crystal	system	theory	remark	result
the reaction CH3OH* → CH3O* + H* on Ir(211) precovered with 12.8 F per nm²	1.09 nm² cell	optB88-vdW//rev-vdW-DF2	the same calculation in rev-vdW-DF2 missed its lab check on clean surfaces' barriers; the barrier may be far too high, as the path may not begin at the reactant's lowest pose	energy barrier for the surface reaction from the adsorbed initial state 1.90 eV; ΔETS relative to the clean surface (gas-phase reference for both) 0.56 eV
the reaction cyclo[CCHCHCHCH]* → CHCHCHCHC* on Al/Cu-terminated θ-CuAl2(101)	-	rev-vdW-DF2	this method missed its lab check	energy barrier for the surface reaction from the adsorbed initial state 1.66 eV
the reaction cyclo[C(CH2CH3)(SiH)CHCHCHCH]* → (EtCp)* + SiH* on Co/Si-terminated CoSi2(110)	-	rev-vdW-DF2	this method missed its lab check	energy barrier for the surface reaction from the adsorbed initial state 0.57 eV
reaction N2H4* → 2 NH2* on Ru(0001) precovered with 1.3 dmbd per nm²	1.59 nm² cell, dmbd: 2,3-dimethylbutadiene	optB88-vdW//rev-vdW-DF2	the same calculation in rev-vdW-DF2 missed its lab check on clean surfaces' barriers	energy barrier for the surface reaction from the adsorbed initial state 0.40 eV; Ea,rev (from separately adsorbed products) 2.23 eV
the reaction MoCp(CO)2(NO)* → MoCp(CO)(NO)* + CO* on Mo(110) precovered with 6.8 O per nm²	1.75 nm² cell	rev-vdW-DF2	this method missed its lab check on clean surfaces' barriers; an adsorbed state may be short-lived; the barrier may be too high, as the path starts above the reactants' lowest state	energy barrier for the surface reaction from the adsorbed initial state 0.93 eV
reaction Ni(EtCp)2* → Ni(cyclo[C(CHCH3)CHCHCHCH])(EtCp)* + H* on Ni/Si-terminated NiSi(111) precovered with 2.6 H per nm²	surface cell area 1.54 nm²	r2SCAN+rVV10//rev-vdW-DF2	the same calculation in rev-vdW-DF2 missed its lab check on clean surfaces' barriers	energy barrier for the surface reaction from the adsorbed initial state 0.99 eV; ΔETS relative to the clean surface (gas-phase reference for both) 0.40 eV
CH2NH2(ads) → CH2NH(ads) + H(ads) on Ti5Si3(0001) with mixed Si/Ti termination	-	RPBE//rev-vdW-DF2	the program warned about an electronic state	energy barrier for the surface reaction from the adsorbed initial state 1.31 eV
the reaction Al(N(CH3)2)(dmap)* → Al(dmap)* + N(CH3)2* on Al-terminated Ni2Al3(10-11)	dmap: 1-dimethylamino-2-propoxide	optB88-vdW//rev-vdW-DF2	the same calculation in rev-vdW-DF2 missed its lab check	energy barrier for the surface reaction from the adsorbed initial state 1.08 eV
surface step Rh(acac)3* → Rh(CH3C(O)CHC(CH2)O)(acac)2* + H* on a slab of Rh(211) carrying 5.6 preadsorbed CO per nm²	1.78 nm² cell, acac: acetylacetonate	optB88-vdW//rev-vdW-DF2	the same calculation in rev-vdW-DF2 missed its lab check on clean surfaces' barriers	energy barrier for the surface reaction from the adsorbed initial state 0.61 eV; ΔETS relative to the clean surface (gas-phase reference for both) 0.34 eV
the reaction MoP(PF3)* → MoP* + PF3* on Mo/N-terminated β-Mo2N(001)	-	r2SCAN+rVV10//rev-vdW-DF2	the same calculation in rev-vdW-DF2 missed its lab check; an earlier saddle may be higher; further bonds break past the saddle	energy barrier for the surface reaction from the adsorbed initial state 0.52 eV
the reaction Al(CH3)3* → Al(CH3)2* + CH3* on Al-terminated Al3Ti(110) precovered with 15.0 F per nm²	1.4 nm² cell	r2SCAN+rVV10//rev-vdW-DF2	the same calculation in rev-vdW-DF2 missed its lab check on clean surfaces' barriers; the surface itself rearranges; the layer has a lower arrangement that the search missed; the saddle has no imaginary mode on a rigid slab; may include a further rebuilding of the surface; the saddle is mainly another motion than the bond's breaking	energy barrier for the surface reaction from the adsorbed initial state 0.62 eV
reaction Si2Cl6* → 2 SiCl3* on Si-terminated C54-TiSi2(111) precovered with 8.8 Si per nm²	surface cell area 1.36 nm²	RPBE//rev-vdW-DF2	DFT didn't follow the whole path; the reactant is unbound in this method, so this means little	energy barrier for the surface reaction from the adsorbed initial state 1.59 eV
reaction OH* → H* + O* on Ni-terminated δ-Ni2Si(100) (axes b < a < c) precovered with 13.4 Si per nm²	surface cell area 1.05 nm²	RPBE//rev-vdW-DF2	the surface itself rearranges; the barrier may be too high, as the path starts above the reactants' lowest state	energy barrier for the surface reaction from the adsorbed initial state 1.21 eV; Ea,rev (from separately adsorbed products) 1.67 eV
elementary step WOCl4* → WOCl3* + Cl* on tetragonal WSi2(112) (Si termination) with CH3 pre-adsorbed at 4.8 per nm²	surface cell area 1.24 nm²	rev-vdW-DF2	this method missed its lab check on clean surfaces' barriers; includes a transfer of charge that depends on the cell, and is probably overstated; the surface itself rearranges; the layer rearranges into a higher form than its reference, and a lower one may exist; DFT didn't follow the whole path	energy barrier for the surface reaction from the adsorbed initial state 1.52 eV
the reaction SiH3Cl* → SiH3* + Cl* on Co/Si-terminated CoSi(100) precovered with 8.5 Cl per nm²	1.17 nm² cell	r2SCAN+rVV10//rev-vdW-DF2	the same calculation in rev-vdW-DF2 missed its lab check on clean surfaces' barriers; the surface itself rearranges; an adsorbed state may be short-lived; the saddle has no imaginary mode on a rigid slab; the layer rearranges into a higher form than its reference, and a lower one may exist; the slab's lower magnetic state isn't used	energy barrier for the surface reaction from the adsorbed initial state 3.39 eV
surface reaction Pt(CH2CHCH2)_ads → Pt(CH2CCH2)_ads + H_ads on single-crystal Pt(111)	-	r2SCAN+rVV10//rev-vdW-DF2	the same calculation in rev-vdW-DF2 missed its lab check	energy barrier for the surface reaction from the adsorbed initial state 1.04 eV
H loss from Si3H8* to give SiH3SiHSiH3* and H* on the Si-terminated (10-12) facet of NbSi2 already carrying 5.2 I adatoms per nm²	surface cell area 1.53 nm²	r2SCAN+rVV10//rev-vdW-DF2	the same calculation in rev-vdW-DF2 missed its lab check on clean surfaces' barriers; an adsorbed state may be short-lived; the layer rearranges into a higher form than its reference, and a lower one may exist	energy barrier for the surface reaction from the adsorbed initial state 0.39 eV
elementary reaction cyclo[C(CH2)CHCHCHCH]_ads → cyclo[C(CH2)CCHCHCH]_ads + H_ads over Si-terminated ZrSi2(021) (axis setting c < a < b)	-	RPBE//rev-vdW-DF2	-	energy barrier for the surface reaction from the adsorbed initial state 0.80 eV; apparent activation energy relative to the gas-phase reactant -0.26 eV
elementary step *MoO2Br2 → *MoO2Br + *Br on tetragonal-phase MoSi2(110) with mixed Mo/Si termination	-	optB88-vdW//rev-vdW-DF2	the same calculation in rev-vdW-DF2 missed its lab check; it probably has a faster way to split	energy barrier for the surface reaction from the adsorbed initial state 0.21 eV; apparent activation energy relative to the gas-phase reactant -3.77 eV
dissociation of adsorbed SiH2Cl2 into SiHCl2* and H* on the Ru/Si-terminated (110) surface of CsCl-type RuSi at an extra Si precoverage of 14.4 nm⁻²	surface cell area 0.97 nm²	rev-vdW-DF2	this method missed its lab check on clean surfaces' barriers	energy barrier for the surface reaction from the adsorbed initial state 0.73 eV; apparent activation energy relative to the gas-phase reactant 0.35 eV
fragmentation Hf(CH3O)(CH3)(a) → Hf(CH3)(a) + CH3O(a) on (210)-oriented HfSi with silicon termination (axis convention b < c < a)	-	r2SCAN+rVV10//rev-vdW-DF2	the same calculation in rev-vdW-DF2 missed its lab check	energy barrier for the surface reaction from the adsorbed initial state 1.75 eV
elementary step Rh(CH2CHCH2)(CO)2* → Rh(CH2CHCH)(CO)2* + H* on RhAl(110) (Al/Rh termination, Rh precoverage 15.8 nm⁻²)	surface cell area 1.01 nm²	optB88-vdW//rev-vdW-DF2	the same calculation in rev-vdW-DF2 missed its lab check on clean surfaces' barriers; it may split as it lands	energy barrier for the surface reaction from the adsorbed initial state 0.34 eV
reaction RuCp2* → Ru(Cp)* + (Cp)* on Al-terminated RuAl(100) precovered with 5.0 C2H5 per nm²	surface cell area 1.61 nm²	RPBE//rev-vdW-DF2	a lower path may have been missed; DFT didn't follow the whole path; the reactant is unbound in this method, so this means little	energy barrier for the surface reaction from the adsorbed initial state 4.51 eV
reaction Al(CH3CH(CH2)CH3)(iPr-amd)* → Al(iPr-amd)* + CH3CH(CH2)CH3* on Al/Cu-terminated η2-CuAl(001) (axes b < c < a)	iPr-amd: N,N'-diisopropylacetamidinate	optB88-vdW//rev-vdW-DF2	the same calculation in rev-vdW-DF2 missed its lab check	energy barrier for the surface reaction from the adsorbed initial state 0.92 eV